First-principles data

tetragonal Au4NCl [I-4m2] by GGA-PBEsol => density of states within about 0.2 eV of the Fermi energy 0.223 states/eV per atom
monoclinic CoPt3GeSi3 [Pm] by revPBE => density of states within about 0.2 eV of the Fermi energy 0.305 states/eV per atom
orthorhombic In2AlNAs2 [Imm2] by LDA => density of states within about 0.2 eV of the Fermi energy 0.089 states/eV per atom
Co2NiSi6 [Immm] by optB88-vdW => density of states within about 0.2 eV of the Fermi energy 0.251 states/eV per atom
tetragonal diplatinum silicide (Pt2Si) [I4/mmm], under biaxial strain of -0.5% in the (001) plane by GGA-PBEsol => density of states within about 0.2 eV of the Fermi energy 0.242 states/eV per atom, Fermi-surface average of vF 10.88 10⁵ m/s, energy difference ΔE with respect to the unstrained lattice 0.753 meV/atom, half-trace of the in-plane stress tensor (compression negative) -1.689 GPa
monoclinic nickel tin antimonide Ni3Sn2Sb2 [Cm], under biaxial strain of -2.4% in the (001) plane, other dimensions fixed by GGA-PBE => density of states within about 0.2 eV of the Fermi energy 0.386 states/eV per atom
HfTi4N5 [I4/m], -2.4% uniaxial strain along [100], other dimensions held by GGA-PBE => density of states within about 0.2 eV of the Fermi energy 0.412 states/eV per atom, energy difference ΔE with respect to the unstrained lattice 10.59 meV/atom, uniaxial stress σ (positive in tension) -14.53 GPa
cubic ScAl intermetallic [Fd-3m] by rSCAN (remark: doubtful) => density of states within about 0.2 eV of the Fermi energy 1.144 states/eV per atom
orthorhombic tin silicide SnSi3 [Pmma] by GGA-PBE => density of states within about 0.2 eV of the Fermi energy 0.119 states/eV per atom
GeRuSe4 [Cmmm], at 2 GPa by rSCAN => density of states within about 0.2 eV of the Fermi energy 0.713 states/eV per atom
tetragonal Mg4P2Se [P4/mmm] by PBEsol+SOC => density of states within about 0.2 eV of the Fermi energy 0.431 states/eV per atom
rock salt niobium(IV) carbide [Fm-3m] by optB88-vdW => density of states within about 0.2 eV of the Fermi energy 0.388 states/eV per atom, Fermi-surface average of vF 7.701 10⁵ m/s
hexagonal LiPd intermetallic [P-6m2] by revPBE => density of states within about 0.2 eV of the Fermi energy 0.293 states/eV per atom, Fermi-surface average of vF 7.701 10⁵ m/s
hexagonal tin molybdenum selenide SnMoSe4 [P-6m2] by LDA => density of states within about 0.2 eV of the Fermi energy 0.320 states/eV per atom
orthorhombic titanium vanadium nitride TiVN2 [Pmm2] by GGA-PBEsol => density of states within about 0.2 eV of the Fermi energy 0.784 states/eV per atom, Fermi-surface average of vF 2.156 10⁵ m/s
monoclinic AuAg7InSn intermetallic [Pm], +1.6% strain along [001], no Poisson relaxation by GGA-PBEsol => density of states within about 0.2 eV of the Fermi energy 0.316 states/eV per atom, energy difference ΔE with respect to the unstrained lattice 1.931 meV/atom, uniaxial stress σ (positive in tension) 2.076 GPa